Computed values

CaMgIn (P31m), neutral point defect v_In (next to 3 Ca and 6 Mg), 27 atoms per supercell; DFT-PBEsol; mean density of states in a window of roughly ±0.4 eV centred on EF 0.570 states/eV per atom
RuNi8 (I4/mmm); rev-vdW-DF2; mean density of states in a window of roughly ±0.4 eV centred on EF 1.515 states/eV per atom; spin polarization ratio near the Fermi energy -29.70 %; maximum atom-resolved spin moment 1.057 μ_B
CoAl3 (Cmcm), neutral point defect v_Al (13-fold site), 24 atoms per supercell; DFT (LDA); mean density of states in a window of roughly ±0.4 eV centred on EF 0.418 states/eV per atom
Co3GaAl3 (R-3m); optB88-vdW; mean density of states in a window of roughly ±0.4 eV centred on EF 0.535 states/eV per atom; spin polarization ratio near the Fermi energy 8.23 %; maximum atom-resolved spin moment 0.234 μ_B
Mg2Ir5CoB2 (P4/mbm), neutral point defect v_Ir (4-fold site), 40 atoms per supercell; DFT-PBEsol; mean density of states in a window of roughly ±0.4 eV centred on EF 0.561 states/eV per atom; spin polarization ratio near the Fermi energy -23.80 %; total magnetic moment per cell 8.963 μ_B; maximum atom-resolved spin moment 1.774 μ_B
PdTe2 (P-3m1), Ir substituting for Pd, 16.7% Ir; hybrid DFT (HSE06); mean density of states in a window of roughly ±0.4 eV centred on EF 0.313 states/eV per atom
Ca2Pd3Zn (R-3m); DFT (LDA); mean density of states in a window of roughly ±0.4 eV centred on EF 0.344 states/eV per atom
Ba5Al6 (P-6m2), point defect Rb_Ba (5-fold site), substitution level 1/15; BEEF-vdW; mean density of states in a window of roughly ±0.4 eV centred on EF 0.655 states/eV per atom
Ti2Pt9Zn (P4/mmm), point defect Ir_Pt (site 4 of 4), substitution level 1/18; vdW-DF3-opt2; mean density of states in a window of roughly ±0.4 eV centred on EF 0.526 states/eV per atom
cubic ReO3 (Pm-3m), S substituting for O, 1 in 24; DFT (r2SCAN); mean density of states in a window of roughly ±0.4 eV centred on EF 0.257 states/eV per atom
V9S8 (P1); DFT-PBEsol (remark: doubtful: the average over energy may be far from the value at the Fermi level itself, and can even change the other way); mean density of states in a window of roughly ±0.4 eV centred on EF 0.601 states/eV per atom
Ni2InSn (Pmm2), neutral point defect v_Sn (site 3 of 3), 24 atoms per supercell; HSEsol; mean density of states in a window of roughly ±0.4 eV centred on EF 0.411 states/eV per atom
InSnBi (P3m1); hybrid DFT (HSE06); mean density of states in a window of roughly ±0.4 eV centred on EF 0.475 states/eV per atom
AgCu2Al (P4mm), neutral point defect v_Ag, 32 atoms per supercell; DFT (r2SCAN); mean density of states in a window of roughly ±0.4 eV centred on EF 0.271 states/eV per atom
Y2RhAl8 (P4/mmm), neutral He interstitial, 33-atom cell; HISS; mean density of states in a window of roughly ±0.4 eV centred on EF 0.230 states/eV per atom
W3Si5C8 (Cm), neutral point defect v_W (site 3 of 3), 32 atoms per supercell; optPBE-vdW; mean density of states in a window of roughly ±0.4 eV centred on EF 0.181 states/eV per atom
PtNi2Al3 (P4/mmm), Pb substituting for Al (14-fold site), 1 in 12; HISS; mean density of states in a window of roughly ±0.4 eV centred on EF 0.257 states/eV per atom
Hf8Al2C3N3 (P-3m1), neutral point defect N_C (site 1 of 2), 48 atoms per supercell; DFT (r2SCAN); mean density of states in a window of roughly ±0.4 eV centred on EF 0.256 states/eV per atom
NbCo5 (F-43m); DFT (r2SCAN); mean density of states in a window of roughly ±0.4 eV centred on EF 1.141 states/eV per atom; spin polarization ratio near the Fermi energy -61.14 %; maximum atom-resolved spin moment 1.728 μ_B
MgPt8 (I4/mmm), point defect Ag_Pt (next to 1 Mg and 11 Pt), substitution level 1/24; r2SCAN+rVV10; mean density of states in a window of roughly ±0.4 eV centred on EF 0.931 states/eV per atom
Ba3Fe2AlO9 (P-3m1), Sr substituting for Ba (site 2 of 2), 1 in 9; r2SCAN+rVV10; mean density of states in a window of roughly ±0.4 eV centred on EF 0.214 states/eV per atom; spin polarization ratio near the Fermi energy 23.59 %; total magnetic moment per cell 21.07 μ_B; maximum atom-resolved spin moment 3.665 μ_B
La3GaO (R-3m), N substituting for O, 1 in 7; DFT-PBEsol; mean density of states in a window of roughly ±0.4 eV centred on EF 0.664 states/eV per atom
MgGd3O (R-3m), Zn substituting for Mg, 1 in 6; DFT (r2SCAN); mean density of states in a window of roughly ±0.4 eV centred on EF 0.746 states/eV per atom; spin polarization ratio near the Fermi energy -0.45 %; total magnetic moment per cell 0.202 μ_B; maximum atom-resolved spin moment 7.137 μ_B
FeBiO4 (I4_1md), neutral point defect Bi_Fe, 36 atoms per supercell; r2SCAN+rVV10 (remark: doubtful: the cells may be in different spin or electronic states, so their differences needn't come from the stated change); mean density of states in a window of roughly ±0.4 eV centred on EF 0.183 states/eV per atom; spin polarization ratio near the Fermi energy -9.40 %; total magnetic moment per cell 15.89 μ_B; maximum atom-resolved spin moment 3.817 μ_B
AlB2-type YB2 (P6/mmm), K substituting for Y, 1 in 8; HISS; mean density of states in a window of roughly ±0.4 eV centred on EF 0.213 states/eV per atom
Ba2AgO3 (Immm), point defect Cl_O (next to 2 Ag), substitution level 1/15; DFT-PBEsol; mean density of states in a window of roughly ±0.4 eV centred on EF 0.089 states/eV per atom
B2 iron monosilicide, point defect Ir_Si, substitution level 1/16; DFT-PBEsol; mean density of states in a window of roughly ±0.4 eV centred on EF 0.612 states/eV per atom
CaFeSn3 (I4mm); TASK; mean density of states in a window of roughly ±0.4 eV centred on EF 0.539 states/eV per atom; spin polarization ratio near the Fermi energy -46.10 %; maximum atom-resolved spin moment 2.534 μ_B
IrPt4Ni7 (P-3m1), point defect Pd_Ni (site 1 of 4), with 14.3% palladium; DFT (LDA); mean density of states in a window of roughly ±0.4 eV centred on EF 1.528 states/eV per atom; spin polarization ratio near the Fermi energy -29.92 %; total magnetic moment per cell 3.86 μ_B; maximum atom-resolved spin moment 0.705 μ_B
Mo3Sb (Pm-3n); DFT (r2SCAN); mean density of states in a window of roughly ±0.4 eV centred on EF 0.655 states/eV per atom; Voigt–Reuss–Hill shear modulus 103.9 GPa; Young's modulus (Voigt–Reuss–Hill average) 271.8 GPa; stiffness matrix element C11 413.1 GPa; stiffness matrix element C12 147.5 GPa; stiffness matrix element C44 88.11 GPa
HfNiSi2 (P21/m); DFT (LDA); mean density of states in a window of roughly ±0.4 eV centred on EF 0.243 states/eV per atom
Nb4Mo5 (I4/mmm); hybrid DFT (HSE06); mean density of states in a window of roughly ±0.4 eV centred on EF 0.484 states/eV per atom